Calculated properties

Task: estimate the harmonic transition-state theory on rev-vdW-DF2 result for cyclo[C(C(C)(CH3))CCC(CH2)CHCH]_ad → cyclo[C(C(C)(CH3))CCC(CH)CHCH]_ad + H_ad on the (0001) surface of Ru (remark: this method missed its lab check on barriers).
Answer: log10 of the rate constant of the forward reaction in s⁻¹ at 200 °C 5.6, log10 of the rate constant of the forward reaction in s⁻¹ at 300 °C 6.9, log10 of the rate constant of the forward reaction in s⁻¹ at 400 °C 7.9 and common logarithm of the rate constant of the back reaction in s⁻¹ per site, at 300 °C and unit coverages 9.0

Task: estimate the harmonic transition-state theory on optB88-vdW//rev-vdW-DF2 result for the reaction Mo((CH3)3CN)2(N(CH3)2)2* → Mo((CH3)3CN)2(N(CH3)2)* + N(CH3)2* on Mo(110) precovered with 9.1 NH per nm² (simulation cell of 1.75 nm² in the surface plane) (remark: the same calculation in rev-vdW-DF2 missed its lab check on clean surfaces' barriers; it may split as it lands; the layer rearranges into a higher form than its reference, and a lower one may exist; may be too fast, as any rise to the separated fragments isn't counted).
Answer: log10 of the rate constant of the forward reaction in s⁻¹ at 200 °C -4.7, log10 of the rate constant of the forward reaction in s⁻¹ at 300 °C -2.7 and log10 of the rate constant of the forward reaction in s⁻¹ at 400 °C -1.4